DFT results

Crystal  Symmetry  System  Functional  Substitution energy [eV]
wurtzite InP  P63mc  As substituting for P, 1 in 18  PBEsol  0.07